Computed values

[transition-state theory on ωB97M-V//r²SCAN+rVV10] bare amorphous InGaZnO4, etch step CH3F(g) → CH3 (on 1 O) + F (on 1 In and 1 Zn) (CH3F breaking its C-F bond), 1.16 nm² cell (remark: not checked against measurements; one patch of a glass that a learned potential made): lg(r/s⁻¹) per free surface site at 250 °C, starting from the gas at a pressure of 1 Torr = -9.0, lg(r/s⁻¹) per free surface site at 600 °C, starting from the gas at a pressure of 1 Torr = -4.5, log10(k/s⁻¹) from the adsorbed state at 25 °C = -19.8, log10(k/s⁻¹) from the adsorbed state at 250 °C = -6.2, log10(k/s⁻¹) from the adsorbed state at 600 °C = 1.0
[ωB97M-V//ωB97X-D3(BJ)] dissociative attachment of a free electron to SiHClBr2 (gas phase, products SiClBr2⁻ and H) (remark: not checked against measurements): thermochemical threshold at 0 K = 0.66 eV
[r²SCAN+rVV10] chlorine-terminated rutile TiO2 (110) facet with 2.6 bridging and 2.6 singly coordinated Cl per nm², etch step *TiCl2 + HCl(g) → *TiCl2-Cl + H (on 1 O) (HCl splitting its H-Cl bond), at a site where one Ti atom starts bonded to O at 1.83, O at 1.84, O at 1.96, O at 2.01, Cl at 2.47, Cl at 2.50 Å, 1.15 nm² cell (remark: includes the strain of a crowded layer; sensitive to the slab's thickness; the saddle covers only a later part of the step): zero-point vibrational energy correction to the barrier from the adsorbed state = 0.00 eV, ΔZPE‡ (separated reactants → TS) = 0.04 eV
[harmonic transition-state theory on optB88-vdW//rev-vdW-DF2] surface reaction of acac ligands with adsorbed H2O to adsorbed Hacac and OH on Ru(10-11), Hacac: acetylacetone (enol), acac: acetylacetonate (remark: the same calculation in rev-vdW-DF2 missed its lab check on barriers; the saddle is mainly another motion than the bond's breaking): 200 °C forward rate constant per site at unit coverages, log10(k/s⁻¹) = 6.9, 300 °C forward rate constant per site at unit coverages, log10(k/s⁻¹) = 7.8, 400 °C forward rate constant per site at unit coverages, log10(k/s⁻¹) = 8.3, log₁₀(k_−1/s⁻¹), reverse step, per site with θ = 1 for each reacting adsorbate, T = 300 °C = 9.1
[PBEsol ΔSCF on r²SCAN+rVV10 geometries] Mo(110)-(2×1) with 0.5 ML of O in threefold hollow sites, Sn atom (bonded to 4 N, and to 2 O of the surface) of intact adsorbed Sn(NMe2)4, coverage 0.89 per nm² (remark: its lab check passed, but had no case like this; its calibration, in a metal, may not carry over): Sn 3d5/2 core-level binding energy (CLBE, Fermi-level reference, aligned to one measured peak) = 485.95 eV
[r²SCAN+rVV10] wurtzite Al0.67Sc0.33N(0001) film sandwiched between Ti-terminated TiN(111) electrodes under short-circuit conditions, 8 cation planes thick, ordered alloy with zigzag chains of the rarer cation, at -1% biaxial strain, rock-salt TiN strained to fit the film, abrupt single-domain model, planes counted from the interface that the polarization points away from (remark: not checked against measurements; the electrode is strained by up to 6.5%): N(E_F) in cation plane 7 = 0.0060 per eV per cation, N(E_F) in cation plane 8 = 0.020 per eV per cation
[PBEsol ΔSCF on HSE06 geometries] SiO2 film on the Si(001) substrate in model 2, O atom (bonded to 2 Si at 1.64 Å with an angle of 158°; 3.9 Å from the defect's centre; 2.5 Å into the amorphous SiO2 from the interface) at a regular Si-Si bond with added H and OH (charge 0; 0.6 Å into the Si from the interface) in a stack (remark: atoms' shifts narrowly missed their lab check; one small model of the interface): core-level shift (CLS) of O 1s from its mean binding energy inside the pristine (defect-free) amorphous SiO2 = 0.22 eV, initial-state contribution to the O 1s core-level shift relative to the mean line position inside defect-free amorphous SiO2 = 0.56 eV, final-state contribution to the O 1s core-level shift relative to the mean line inside defect-free amorphous SiO2 = -0.34 eV
[HSE06 + Boltzmann transport with a constant mean free path] Rh2YGe2 (I4/mmm, #139), r2SCAN structure (remark: the same calculation in r2SCAN missed its lab check; a component's sign depends on the scattering that is assumed): weak-field ordinary Hall coefficient at 295 K with the magnetic field along the a axis = 4.74 ×10⁻¹⁰ m³/C, low-field ordinary Hall coefficient R_H at 295 K for B ∥ c = -0.093 ×10⁻¹⁰ m³/C, direction-averaged ordinary low-field Hall coefficient R_H at 295 K (negative for electrons) = 3.13 ×10⁻¹⁰ m³/C